Computed values

- a regular Si atom (as a self-trapping site) near the interface of SiO2 on the polar faces of 4H-SiC (model 3), 2.6 Å into the amorphous SiO2 from interface 1, the Si face, (0001), of 4H-SiC against SiO2, at a site bonded to 4 O: HISS (remark: one site in one model; one charge is only metastable; the same calculation in HSE06 missed its lab check) E<sub>t</sub> − E<sub>v</sub> (0/-1), 4H-SiC 5.35 eV